Calculated properties

## initially bare Ag(111), after adsorbing 10.4 O per nm², removal of one surface atom as Ag(g), 0.86 nm² cell
r2SCAN+rVV10 results
remark: not checked against measurements; a rebuilt layer, which a real surface needn't reach; an upper bound
ΔE_removal at the most favorable site found, with any ligands drawn from the surface: 3.47 eV

## H-capped Ge(111) (H:Ge = 1:1 in the top layer) carrying 0.8 adsorbed O per nm², removal of one surface atom as Ge(g), 1.25 nm² cell
HSE06//r2SCAN+rVV10 results
remark: not checked against measurements; an upper bound
ΔE_removal at the most favorable site found, with any ligands drawn from the surface: 5.85 eV

## Si(111)(2×2) + 1.3 F/nm², adsorbed on the bare adatom–rest-atom surface, removal of one surface atom as SiF2(g), 1.53 nm² cell
rev-vdW-DF2//r2SCAN+rVV10 results
remark: not checked against measurements; an upper bound
ΔE_removal at the most favorable site found, with any ligands drawn from the surface: 3.36 eV